First-principles data

PET-OMat-S (machine-learned potential) predicts that MoRu2Cu (P4/mmm) has a bulk modulus B0 of 241 GPa.
PET-OMat-S (machine-learned potential) predicts that MgAl2GeN4 (I-42m) has a bulk modulus B0 of 170 GPa.
rVV10 gives V8SeS3 (I4mm) a bulk modulus B0 of 81 GPa.
PET-MAD-S 1.6 (machine-learned potential) predicts that Mg2Hg2ZnS5 (R3m) has a bulk modulus B0 of 59 GPa.
MACE-MPA-0 (machine-learned potential) gives Pt4GeSi (P4/mmm) a bulk modulus B0 of 167 GPa.
PBEsol predicts that AuCu2Sn (I-4m2) has a bulk modulus B0 of 129 GPa.
PBEsol gives Ta2WMo3 (P4/mmm) a bulk modulus B0 of 264 GPa.
MACE-MPA-0 (machine-learned potential) predicts that NbMn4Cd (F-43m) has a bulk modulus B0 of 156 GPa.
PBE0-1/3 gives Sr2InRh3O8 (R3m) a bulk modulus B0 of 137 GPa.
PBEsol gives BaAsH (P21/m) a bulk modulus B0 of 32 GPa.
rVV10 gives NiFeS2 (P-4m2) a bulk modulus B0 of 40 GPa.
PBEsol gives LaZr3 (P-6m2) a bulk modulus B0 of 71 GPa.
HSE06+D3(BJ) predicts that GaAlS3 (Cmc21) has a bulk modulus B0 of 53 GPa.
PET-OMat-S+D3(BJ) (machine-learned potential) predicts that RbAgSe (P63/mmc) has a bulk modulus B0 of 31 GPa.
PBEsol gives MoPdGe (P-62m) a bulk modulus B0 of 217 GPa.
MACE-MPA-0 (machine-learned potential) gives Be3Zn3TeSe5 (Cm) a bulk modulus B0 of 63 GPa.
PBEsol predicts that Pt3Ag2Cu (P-3m1) has a bulk modulus B0 of 208 GPa.
PET-OMat-S+D3(BJ) (machine-learned potential) gives AlInGa2As3Sb (Amm2) a bulk modulus B0 of 57 GPa.
PET-MAD-S 1.6+D3(BJ) (machine-learned potential) predicts that MgCd2Hg3Te6 (P3m1) has a bulk modulus B0 of 40 GPa.
PET-OMAD-S (machine-learned potential) predicts that GeSi2 (I-4m2) has a bulk modulus B0 of 81 GPa.
PET-OMAD-S (machine-learned potential) gives BaLi2AlS4 (I222) a bulk modulus B0 of 42 GPa.
PET-MAD-S 1.6 (machine-learned potential) predicts that Zr3Pt2 (P-3m1) (remark: doubtful: it relaxed to a cell whose proportions differ from the given one's by over 8%) has a bulk modulus B0 of 141 GPa.
MACE-MPA-0 (machine-learned potential) gives Lu2AlSn3O6 (C2/m) a bulk modulus B0 of 112 GPa.
MACE-MPA-0 (machine-learned potential) predicts that LaBiScAlO6 (R3) has a bulk modulus B0 of 143 GPa.
HSE06 predicts that Sc2Pt2Ni2ZnIn (P-4m2) has a bulk modulus B0 of 142 GPa.
PET-OMat-S (machine-learned potential) gives MgScIrSi (F-43m) a bulk modulus B0 of 134 GPa.
HSE06 gives HfZrCu2 (P4mm) a bulk modulus B0 of 121 GPa.
PBEsol predicts that InGa3Sb4 (R3m) has a bulk modulus B0 of 48 GPa.
PET-OMAD-S (machine-learned potential) gives Be2SnPbP4 (I-4) a bulk modulus B0 of 72 GPa.
PBEsol gives Mo2WN6 (C222) a bulk modulus B0 of 101 GPa.
PBEsol predicts that Sc4As3S (Cmmm) has a bulk modulus B0 of 96 GPa.
PBEsol gives HfZrCSe (P63mc) a bulk modulus B0 of 169 GPa.